DFT results

Crystal & Space group & Case & Functional & Result \\
\hline
trigonal PtSnHfSe₆ & P3m1 & -1% uniaxial strain along [1-100] & PBE+D3(BJ) & lattice parameter a 3.740 angstrom; c 17.17 angstrom; ρ_calc 7.666 g/cm3; average nearest-neighbor distance ⟨dNN⟩ 2.629 angstrom; minimum distance from Se to its nearest neighbors 2.516 angstrom; longest Se–X distance (X = first-shell neighbor) 2.714 angstrom \\
tetragonal ZnPb₂N₂ & I4/mmm & - & DFT (PBEsol) & lattice parameter a 3.879 angstrom; c 11.87 angstrom; ρ_calc 9.445 g/cm3; average nearest-neighbor distance ⟨dNN⟩ 2.014 angstrom \\
tetragonal CoPtB₂ & I-4m2 & +1.5% biaxial strain in the (001) plane & DFT (PBE) & lattice parameter a 3.216 angstrom; c 14.74 angstrom; ρ_calc 12.01 g/cm3; average nearest-neighbor distance ⟨dNN⟩ 1.997 angstrom; minimum distance from Pt to its nearest neighbors 2.300 angstrom; longest Pt–X distance (X = first-shell neighbor) 2.806 angstrom \\
monoclinic Ga₈TaTi₄Sc & C2/m & -1% uniaxial strain along [001] & DFT (PBE) & lattice parameter a 8.485 angstrom; cell parameter along the b axis 6.564 angstrom; c 8.421 angstrom; ρ_calc 7.014 g/cm3; average nearest-neighbor distance ⟨dNN⟩ 2.638 angstrom; minimum distance from Ti to its nearest neighbors 2.683 angstrom \\